r2SCAN predicts that ScCu2 (space group I4/mmm) has a ħΩ_p of 4.7 eV, a ⟨v_F²⟩^(1/2) of 0.58 ×10⁶ m/s, a total DOS at the Fermi level (both spins) of 0.37 per eV per atom, an Eliashberg coupling constant λ of 0.23, an electron–phonon transport coupling constant λtr of 0.25 and a phonon energy at which the cumulative transport electron-phonon coupling reaches half its total of 15 meV.
r2SCAN predicts that Al2Ti5C3 MAX phase has a ħΩ_p of 3.5 eV, a ⟨v_F²⟩^(1/2) of 0.45 ×10⁶ m/s, an electron–phonon coupling-weighted log-average phonon energy ħω_log of 36 meV, a coupling-weighted RMS phonon energy of 44 meV, an electron-phonon coupling constant λ times mean square phonon energy of 360 meV² and an energy below which phonons contribute 50% of the EPC constant λ of 34 meV.
r2SCAN predicts that hexagonal titanium diboride has a ħΩ_p of 3.8 eV, a ⟨v_F²⟩^(1/2) of 0.59 ×10⁶ m/s, an electron–phonon coupling-weighted log-average phonon energy ħω_log of 52 meV, a coupling-weighted RMS phonon energy of 64 meV, an electron-phonon coupling constant λ times mean square phonon energy of 490 meV² and an energy below which phonons contribute 50% of the EPC constant λ of 42 meV.
PBEsol with spin–orbit coupling gives the Sc-Au compound ScAu3 (space group Pmmn, No. 59) an ωp (E ∥ a) of 4.9 eV, a b-axis plasma energy of 4.2 eV and an ωp (E ∥ c) of 3.5 eV.